* CuPt (P4/mmm): PET-OMAD-S (machine-learned potential) (remark: doubtful: the cell and its end members may not have kept one structure) enthalpy of mixing ΔH_mix with respect to pure Fm-3m platinum and Fm-3m copper -121.6 meV/atom